Computed values

1. Pb2Sn2SO3, two-dimensional crystal: PET-MAD-S 1.6 (machine-learned potential) (remark: doubtful: the cell and its end members may not have kept one structure) enthalpy of mixing from the two-dimensional end members PbSnO2 and PbSnS2 of the same structure type 132.2 meV/atom